DFT results

Crystal, Symmetry, Case, Functional, Remark, Result
splitting of chemisorbed SiF₂I into adsorbed SiFI and a fluorine adatom on Si-terminated C54-type TiSi₂(111), -, -, optB88-vdW//rev-vdW-DF2, the same calculation in rev-vdW-DF2 missed its lab check, activation barrier from the adsorbed reactant 0.51 eV
amorphous indium gallium zinc oxide with an atomic ratio of In:Ga:Zn = 3:1:1, -, "O atom (neighbours Ga at 1.87 Å (which has 4 O), In at 2.20 Å (5 O), In at 2.26 Å (3 O), In at 2.43 Å (6 O); 3.08 Å from the defect) at an O vacancy (charge 0; the missing O was bonded to 2 In and 1 Zn; nearest metals In at 1.3 Å, In at 2.2 Å, Zn at 2.8 Å, Ga at 3.2 Å and In at 3.5 Å)", LAK ΔSCF on r2SCAN geometries, not checked against measurements; a learned potential made the glass; includes a lasting rearrangement of the glass, core-level O 1s binding-energy shift (relative to its element's mean in the defect-free film) 0.56 eV
W(110) (clean surface), -, "C atom (in C8H10O2Ru; bonded to 2 H, C and Ru; one of 2 alike) of reacted tricarbonyl(2,3-dimethylbutadiene)ruthenium (split into C8H10O2Ru (on W) and CO (on W)), 0.88 nm⁻² coverage", RPBE ΔSCF on r2SCAN+rVV10 geometries, "not checked against measurements; other products may be lower; a charge-transfer final state, so the main line may lie higher", "core-level C 1s binding-energy shift (relative to C bonded to 2 H, C and Ru in gaseous Ru(dmbd)(CO)3, after adding the adsorbate-free surface's work function) -1.30 eV"
glassy InGaZnO₄, -, "24 In atoms, pristine structure from quench run 7", r2SCAN with semicore states, "such values missed their lab check, which had only other elements; a learned potential made the glass", mean size of the quadrupole coupling C_Q of ¹¹⁵In (over all) 222 MHz; mean size of the quadrupole coupling C_Q of ¹¹⁵In (over the 12 bonded to 5 O) 202 MHz; mean size of the quadrupole coupling C_Q of ¹¹⁵In (over the 10 bonded to 6 O) 241 MHz
beta-Si₃N₄ (0001) surface bearing 6.0 NH₂ and 6.0 NH per nm², -, "etch step (*N)2(*NH)Si(NH2) + H2O(g) → (*N)2(*NH)Si(OH) + NH3(g) (H2O replacing NH2), cell area 1.50 nm²", RPBE//r2SCAN+rVV10, not checked against measurements, "adsorption energy before reaction (negative if bound) -0.13 eV; reaction energy (from the separated reactants to the separated products) -0.75 eV; reaction energy (from the separated reactants to the adsorbed products, before desorption) -0.55 eV; desorption energy of the gaseous product -0.21 eV"
glassy In₂O₃, -, "O atom (of a hydroxyl; neighbours In at 2.10 Å (which has 4 O), In at 2.13 Å (5 O); H at 0.983 Å; 0.98 Å from the defect) at interstitial H (charge +1; as a hydroxyl; nearest metals In at 2.7 Å, In at 2.8 Å, In at 3.1 Å, In at 3.2 Å and In at 3.2 Å)", LAK on r2SCAN geometries, "such values missed their lab check; a learned potential made the glass; includes a lasting rearrangement of the glass; the sign means little, as η is near 1", quadrupole coupling C_Q of ¹⁷O 6.32 MHz; field-gradient asymmetry η 0.98
Rh(111) (clean surface), -, "N atom (bonded to 2 C and Si, and to Rh of the surface; one of 2 alike) of intact adsorbed SiMe2(NMe2)2, 1.01 nm⁻² coverage", r2SCAN+rVV10, -, shortest bond length N-C 1.48 Å; longest bond length N-C 1.49 Å; bond length N-Si 1.80 Å; bond length N-Rh (to the surface) 2.23 Å; height above the adsorbate-free surface's top heavy atom 2.4 Å
short-circuited TaN(001)/HfO₂(001)/TaN(001) heterostructure with HfO₂ in the polar orthorhombic phase (Pca2_1), -, "8 cation layers, rock-salt TaN strained to match the film, abrupt interfaces, single domain, polarization referenced to cubic fluorite", PBEsol with a finer k-mesh on r2SCAN+rVV10 geometries, the same calculation in HSE06 missed its lab check; the electrode is strained by up to 6.4%; an electrode reconstructed, electron barrier (interface that the polarization points away from) 1.57 eV; electron barrier (interface that the polarization points toward) 0.89 eV; hole barrier (interface that the polarization points away from) 2.78 eV; hole barrier (interface that the polarization points toward) 3.46 eV
non-crystalline SiO₂ with 4.1 surface OH groups per square nanometer, -, "reaction O-[C5H13O2Si]* + Hf(MeCp)2Me(OMe) → O-Hf(MeCp)2(OMe)* + [C5H13O2Si]Me (Hf(MeCp)2Me(OMe) = methoxo(methyl)bis(methylcyclopentadienyl)hafnium) at a full inhibitor layer of trimethoxy(propyl)silane (bound by Si(nPr)(OMe)3 + H* → SiC5H13O2* + CH4O; 2.8 per nm²), less one molecule per cell,, supercell area of 1.45 nm²", optB88-vdW//r2SCAN+rVV10, not checked against measurements; a spectator ligand has slipped on or left its metal; an unconfirmed saddle; one patch of a glass that a learned potential made; the slab has a lower form, transition-state energy (relative to the separated reactants) 1.22 eV; activation barrier (from the adsorbed state) 2.42 eV
non-crystalline TiO₂ with 4.1 surface OH groups per square nanometer, -, "reaction O-[C5H13O2Si]* + MoCl5 → O-MoCl4* + [C5H13O2Si]Cl* at a full inhibitor layer of trimethoxy(propyl)silane (bound by Si(nPr)(OMe)3 + H* → SiC5H13O2* + CH4O; 2.0 per nm²), less one molecule per cell,, 1.46 nm² supercell, gas pressure 10 Pa", transition-state theory on rev-vdW-DF2//r2SCAN+rVV10, "not checked against measurements; from a constrained structure, not a true saddle; one patch of a glass that a learned potential made; the true top may be higher; with estimated vibrations", log10 of the rate constant of the reaction from the adsorbed state in s⁻¹ (400 °C) 2.7
wurtzite GaN containing 16.7 at.% scandium relative to total cations, -, "unstressed, disorder represented by a single Ga₄₀Sc₈N₄₈ quasirandom cell", HSE, -, lattice constant a 3.242 Å; lattice constant c 5.201 Å
"AlMe3 adsorbed on GaN(0001), with NH2 on three in four of the top Ga atoms and NH3 on the rest", -, "not dissociated, surface concentration 0.95E14 cm-2", RPA+rSE@PBEsol//r2SCAN+rVV10, "not checked against measurements; the slab has an unscreened polarization field; counts from the monomer, though the vapour can be largely dimers", adsorption energy (negative if bound) -1.04 eV
the gas-phase reaction cyclo[C(CH2CH3)CH2CH2CH2CH2CH] → cyclo[C(CH2)CH2CH2CH2CH2CH] + CH3, -, -, PBE0-D3(BJ), -, reaction enthalpy at 298 K 304.6 kJ/mol; reaction entropy at 298 K and 1 bar 169 J/(mol K)
"O on an interstitial site of the asymmetric 53° grain boundary (12,-10,-2,3)/(-4,-6,10,13) of hcp Ru", -, "ML-potential energy ranking 118 of 161 (1 = lowest energy), solute loading 0.77 atoms per nm²", GGA-PBEsol, not checked against measurements, segregation energy from its most stable site in bulk Ru (negative if bound) -0.45 eV
N₂H₄* → NH₂NH* + H* on Mo(110) precovered with 12.5 NH/nm², -, A = 1.12 nm², harmonic transition-state theory on r2SCAN+rVV10//rev-vdW-DF2, "the same calculation in rev-vdW-DF2 missed its lab check on clean surfaces' barriers; the barrier may be too high, as the path starts above the reactants' lowest state; any barrier to entering the layer is left out", "log10 of the reaction probability per collision from the gas (300 °C, if the layer doesn't block it) -5.2"
Si–O bond cleavage in Si(OH)₃-OSiH₃ (a cluster model of SiO₂) by F⁻ in aqueous solution, -, "6 added explicit waters, c(etchant) = 1 mol/L, along the associative path", r2SCAN-D4/SMD//B3LYP-D4, this method missed its lab check, "Gibbs energy of the reactant complex relative to the separated reactants (25 °C) -6.8 kJ/mol; Gibbs energy of the first transition state relative to the separated reactants (Si-F forms, 25 °C) 30.0 kJ/mol; Gibbs energy of the intermediate relative to the separated reactants (adduct, 25 °C) 10.0 kJ/mol; Gibbs energy of the second transition state relative to the separated reactants (Si-O breaks, 25 °C) 49.2 kJ/mol; Gibbs energy of the product complex relative to the separated reactants (25 °C) 9.3 kJ/mol"
ferromagnetic Ni(111) with one Ni atom at a depth of 2.0 Å replaced by O, -, O displaced from the lattice site after relaxation, rev-vdW-DF2, "metastable, as the impurity lies over 1 eV lower away from the site", height of O above the clean surface's top atoms -0.85 Å; displacement of O from the lattice site 1.14 Å; distance from O to the nearest Ni 1.79 Å; Bader charge of O -0.84 e; change in the slab's magnetic moment -1.3 μB; largest displacement of a host atom 0.14 Å
amorphous indium gallium zinc oxide with an atomic ratio of In:Ga:Zn = 4:1:1, -, "O atom (bonded to 3 In and 1 Zn at 2.00 to 2.29 Å), pristine structure from quench run 1", r²SCAN, such values missed their lab check; a learned potential made the glass, quadrupole coupling C_Q of ¹⁷O -2.12 MHz; field-gradient asymmetry η 0.84
gaseous GeMe3(NEt2), -, name: (diethylamino)trimethylgermane, binary-encounter-Bethe (BEB) theory on Hartree-Fock orbitals with an ωB97M-V threshold, not checked against measurements, total electron-impact ionization cross section at 50 eV 23.8 Å²; total electron-impact ionization cross section at 70 eV 25.2 Å²; total electron-impact ionization cross section at 100 eV 24.4 Å²; total electron-impact ionization cross section at 200 eV 19.2 Å²; total electron-impact ionization cross section at 500 eV 11.2 Å²; total electron-impact ionization cross section at 1000 eV 6.73 Å²
amorphous indium gallium zinc oxide with an atomic ratio of In:Ga:Zn = 2:1:3, -, "O atom (bonded to 1 In and 3 Zn; 2.83 Å from the defect) at an O vacancy (charge 0; the missing O was bonded to 2 In and 1 Zn; nearest metals Zn at 1.7 Å, In at 1.9 Å, In at 2.1 Å, In at 3.3 Å and Zn at 3.5 Å)", r²SCAN, such values missed their lab check; a learned potential made the glass; it may ionize in a larger cell, quadrupole coupling C_Q of ¹⁷O 1.98 MHz; field-gradient asymmetry η 0.80
AlBrI2 adsorbed on Al-terminated Al3Ti(110), -, -, RPBE//rev-vdW-DF2, the same calculation in rev-vdW-DF2 missed its lab check, "adsorption energy (negative if bound) -1.34 eV; formation energy (against Al(s), HBr(g), HI(g) and H2(g)) -4.09 eV"
tetragonal SrTiO3, I4/mcm, "vacancy of Sr next to interstitial H, charge 0, spin 1/2, about C1 symmetry, nucleus: O with 2 Ti at 1.88 to 2.09 Å and 2 Sr at 2.67 to 2.68 Å, 2.66 Å from the atom with the most spin", HSE, this charge is never the stable one; some of the distortion may be the host's own, principal ¹⁷O hyperfine value (smallest in size) 1.98 MHz; principal ¹⁷O hyperfine value (middle in size) 2.21 MHz; principal ¹⁷O hyperfine value (largest in size) -33.9 MHz; core-polarization part of the isotropic ¹⁷O hyperfine coupling 10.4 MHz
CO(ads) → C(ads) + O(ads) on NiAl(110) with Al/Ni termination, -, -, harmonic transition-state theory on rev-vdW-DF2, this method missed its lab check on barriers, "log10 of the forward rate constant in s⁻¹ (200 °C) -4.3; log10 of the forward rate constant in s⁻¹ (300 °C) -1.5; log10 of the forward rate constant in s⁻¹ (400 °C) 0.4; log10 of the backward rate constant in s⁻¹ (300 °C, per site at unit coverages) -2.6; log10 of the reaction probability per collision from the gas (300 °C) -6.4"
"hydrogen interstitial defect in a-In-Ga-O, In/Ga = 1/5", -, "E_F at CBM, ½H₂ as reference state, 180-atom structure no. 1", HISS, "a learned potential made the glass; the activation energy is too high, to judge by measurements", lowest formation energy plus long-range migration barrier (charge +1) 1.32 eV